Calculated properties

## TiSi2O6 [C2], -0.75% biaxial strain in the (001) plane
PBE results
average volume per atom: 15 A^3/atom